Computed values

At the HSE06 ΔSCF level, a Si atom (bonded to 4 N at 1.64 to 1.81 Å; 1.6 Å from the defect's centre; 4.3 Å into the amorphous Si3N4 from the interface at the N face (000-1) of Al0.25Ga0.75N) at an N dangling bond (backed by two Si) (charge -1; 3.5 Å into the amorphous Si3N4 from the interface at the N face (000-1) of Al0.25Ga0.75N) in a stack of Si3N4 on the polar faces of Al0.25Ga0.75N (remark: atoms' shifts narrowly missed their lab check; one small model of the interface; the frozen core made Si's shifts 12% too large in test molecules) shows a Si 2p BE shift vs. the same atom without the defect of -1.29 eV.

According to HSE06 ΔSCF, a Si atom (bonded to 3 Si at 2.41 to 2.52 Å; 1.8 Å from the defect's centre; 8.4 Å into the Si from the interface) at a Si vacancy (charge -1; spin moment 1 μB; 7.6 Å into the Si from the interface) in a stack of SiO₂/Si(001) at 1.5% biaxial tensile strain (remark: atoms' shifts narrowly missed their lab check; one small model of the interface; the mean of any spin-split line; includes a move of the unpaired electrons, which photoemission may not show; the frozen core made Si's shifts 12% too large in test molecules) has a Si 2p BE shift vs. the same atom without the defect of 0.16 eV.